compound & symmetry & theory & volume [Å³ per atom] \\
\hline
CoAl & P2$_1$3, No. 198 & GGA-PBEsol & 11.7 \\